First-principles data

Crystal	Case	Method	Remark	Result
a-InZnO (In:Zn = 5:1)	In atom (neighbours O at 2.09, 2.13, 2.18, 2.25 and 2.32 Å; nearest metal Zn at 3.34 Å; 2.73 Å from the defect) at an O vacancy (charge +2; the missing O was bonded to 4 In and 1 Zn; nearest metals Zn at 2.2 Å, In at 2.5 Å, In at 2.6 Å, In at 2.7 Å and In at 2.8 Å)	LAK ΔSCF on r²SCAN geometries	not checked against measurements; a learned potential made the glass; without the cell's charged background, about 0.2 eV higher per unit of positive charge	In 3d core-level shift (CLS) from the mean In binding energy in the pristine film 0.47 eV
aqueous-phase hydrolysis of the Zr-O linkage by water in the Zr(OH)3-OZr(OH)3 cluster representing ZrO2	3 further explicit waters, in pure water, hydrolysis	PBE0-D3(BJ)/SMD//B3LYP-D4	this method missed its lab check; the change with temperature is unreliable; the metal has fewer neighbors than in many solids, so may react far more easily than its film; the metal may hold too few waters; ωB97M-V's barriers on metals are below measured ones; forms with a further bridge, which can be much lower, were left out	log₁₀(k_TST/s⁻¹) per bond (pure H₂O, 80 °C) 6.2; log₁₀(k_TST/s⁻¹) per bond (pure H₂O, 160 °C) 7.2
CH3CH2CHCH2_ads on rhodium (111)	-	rev-vdW-DF2	this method missed its lab check on binding energies	ΔG of adsorption at 200 °C and a pressure of 10 Pa, harmonic adsorbate model -0.11 eV; ΔG of adsorption at 300 °C and a pressure of 10 Pa, harmonic adsorbate model 0.16 eV; ΔG of adsorption at 400 °C and a pressure of 10 Pa, harmonic adsorbate model 0.43 eV
non-crystalline In–Ga–Zn oxide with [In]:[Ga]:[Zn] = 10:1:1	O atom (neighbours Zn at 1.88 Å (which has 3 O), In at 2.10 Å (5 O), In at 2.17 Å (6 O); 2.61 Å from the defect) at interstitial H (charge -1; as H on metal; nearest metals In at 1.8 Å, In at 2.0 Å, Ga at 3.2 Å, In at 3.3 Å and Zn at 3.5 Å)	r²SCAN	such values missed their lab check; a learned potential made the glass; usually not the lowest form at this charge	¹⁷O quadrupole coupling constant (C_Q) 5.39 MHz; asymmetry parameter η of the electric field gradient tensor 0.31
gas-phase dissociative ionization e⁻ + CH2CHO → CH2=C=O + H⁺ + 2 e⁻	parent molecule: vinoxy radical	B2GP-PLYP-D3(BJ)//ωB97X-D3(BJ)	not checked against measurements	0 K thermochemical limit for the reaction 14.99 eV
scandium-doped wurtzite GaN (8.33% of cation sites)	(0001) film at -3% biaxial strain, one quasi-random Ga44Sc4N48 cell, single domain	GGA-PBEsol	the same calculation in r2SCAN+rVV10 missed its lab check	d33,f (clamped film, out-of-plane) 1.16 pm/V
SiH3Cl adsorbate on a tetragonal MoSi2(112) slab with Si termination and a pre-existing O adlayer of 12.1 atoms nm⁻²	1.24 nm² cell	RPBE//rev-vdW-DF2	the same calculation in rev-vdW-DF2 missed its lab check on clean surfaces; the surface itself rearranges; the layer has a lower arrangement that the search missed; may include a further rebuilding of the surface; it binds differently on the clean surface	ΔE_ads relative to the clean surface (positive = weaker adsorption) -0.05 eV
a-InZnO (In:Zn = 1:3)	Zn atom (bonded to 4 O; 2.79 Å from the defect) at an O vacancy holding one H (charge -1; as H on metal; the missing O was bonded to 1 In and 3 Zn; nearest metals Zn at 1.5 Å, Zn at 2.0 Å, Zn at 2.1 Å, In at 2.1 Å and In at 3.5 Å)	LAK on r²SCAN geometries	such values missed their lab check; a learned potential made the glass; it may ionize in a larger cell; metals trap two of the electrons, and in HSE06 such forms are almost never as stable as charge +1	⁶⁷Zn quadrupolar coupling constant C_Q 31.1 MHz
gas-phase reaction Mo(CO)5 + Si(OH)(CH3)(OSiH3)2 → MoH(OSi(CH3)(OSiH3)2)(CO)5	second reactant: a molecular model of a silanol beside a methyl; surface modeled: a low-k organosilicate	ωB97X-D3(BJ)	the product's new H bridges the metal and a ligand's carbon	Hirshfeld atomic charge q(Mo) in the product 0.35 e
Ni(C2H5)Cl_ads on nickel (111)	-	rev-vdW-DF2	this method missed its lab check	formation energy w.r.t. Ni(s) + CH4(g) + HCl(g) + H2(g) 0.53 eV
bare TiN(100) surface	reaction MoOF4 → MoOF3* + F* at a full inhibitor layer of acetylacetone (enol) (bound by Hacac → C5H7O2* + ½ H2; 3.4 per nm²), less one molecule per cell,, 1.78 nm² cell	rev-vdW-DF2//r²SCAN+rVV10	not checked against measurements; its electronic state is in doubt	transition-state energy relative to the separated reactants -2.68 eV; transition-state destabilization by the inhibitor (positive if raised), inhibited minus uninhibited surface at their respective best sites 0.56 eV; reaction energy before product desorption, relative to the separated reactants -4.57 eV
aqueous cleavage of the Si-F bond of Si(SiH3)3-F (a cluster model of silicon after a halogen's etch) by water (helped by NH4⁺)	3 further explicit waters, etchant at 1 mol/L, direct path with no adduct	r²SCAN-D4/SMD//B3LYP-D4	this method missed its lab check	relative Gibbs energy of the pre-reactive complex (25 °C, separated reactants as zero) 28.4 kJ mol⁻¹; Gibbs free energy of the transition state (Si–O formation, Si–F cleavage, 4 H transfers) relative to the separated reactants at 25 °C 73.7 kJ mol⁻¹; free energy of the product complex with respect to the isolated reactants at 25 °C 31.2 kJ mol⁻¹
the product complex of the gas-phase silylation Ni(CH2CHCH2)Cp + SiH4 → Ni(CH2CHCH2)(SiH3) + CpH	singlet	ωB97M-V//ωB97X-D3(BJ)	not checked against measurements	enthalpy relative to the separated reactants at 298 K 20.7 kJ mol⁻¹
corundum (aluminium oxide)	Ga_Al, net spin 1 μB at charge -1 and 0 μB at charge -2	DD-r²SCAN	one charge is never the lowest (negative U); such barriers missed their lab check, and real ones can be far lower	classical electron trapping barrier from configuration-coordinate potential energy curves, defect charge -1 before capture 0.00 eV; Marcus barrier for electron capture in charge state -1 0.00 eV
perovskite SrTiO3 with 2 Y for Ti and 1 O vacancy in 4 formula units	lowest arrangement found, stress-free, space group Pm, pseudocubic axes a ≤ b ≤ c, single domain at 0 K and fixed strain	GGA-PBEsol	the same calculation in r2SCAN+rVV10 missed its lab check; omits the quantum motion that keeps real SrTiO3 non-polar	dielectric constant along a between fields of ±1 MV/cm 25.3; dielectric polarisation induced along a by a 1 MV cm⁻¹ field in the lower-permittivity sense 2.15 μC/cm2; dielectric energy density under 1 MV/cm applied in the less polarizable sense along a 1.07 J/cm³; induced polarization along the a axis at 1 MV/cm for the softer field polarity 2.15 μC/cm2; energy storage density (ESD) at 1 MV/cm in the softer of the ±a directions 1.08 J/cm³
N_O defect in a-In-Ga-O (In/Ga = 1/1)	at an O site originally bonded to Ga at 1.84 Å, Ga at 1.86 Å, In at 2.08 Å	r²SCAN	a learned potential made the glass; not checked against measurements, and a related check on crystals missed; a single hole may be bound too weakly; one site in one model	effective U of the defect 0.22 eV